Calculations on a surface C atom (bonded to 3 H, and to F of the adsorbate; 1.5 Å above the adsorbate-free surface's top heavy atom) beside reacted ClF3 (split into CH3Cl (with CH3 from the slab, with no bond to the surface), CH3F (with CH3 from the slab, with no bond to the surface) and 2 × F (on Si)) on (101) surface of α-cristobalite SiO2 bearing 2.4 trimethylsiloxy and 2.4 OH groups per square nanometer (coverage 0.61 per nm²) with r2SCAN+rVV10 (remark: one of several forms of this termination; other products may be lower) yield a r(C-H) of 1.09 angstrom and a length of the C-F bond to the adsorbed species of 1.40 angstrom.

Calculations on a C atom (bonded to H, 2 C and Ru; one of 4 alike) of intact adsorbed tricarbonyl(1,3-cyclohexadiene)ruthenium on OH-terminated m-HfO2(-111) (terminal OH: 2.3 nm⁻², bridging OH: 2.3 nm⁻²) (coverage 0.76 per nm²) with r2SCAN+rVV10 yield a r(C-H) of 1.09 angstrom, a shortest C–C bond of 1.43 angstrom, a largest bond length d(C–C) of 1.51 angstrom, a r(C-Ru) of 2.23 angstrom and a height relative to the topmost heavy atom of the surface before adsorption of 3.7 angstrom.

Calculations on a C atom (bonded to 3 H and In; C-In 2.18 Å; one of 2 alike) of intact adsorbed InMe3 on Mo(110)-(2×1)-O (θ = 1/2, 3-fold hollow sites) (coverage 0.89 per nm²) with r2SCAN+rVV10 (remark: at best metastable, as a reacted form is lower) yield a r(C-H) of 1.09 angstrom and a height relative to the topmost heavy atom of the surface before adsorption of 2.4 angstrom.